First-principles data

Compound, Space group, Functional, Alloy formation enthalpy from the I4̄2m parent compounds Zn₂CdHgSe₄ and Zn₂CdHgTe₄ [meV per atom]
ordered Zn₀.₅Cd₀.₂₅Hg₀.₂₅Te₀.₅Se₀.₅, #5, HSE06, 9.210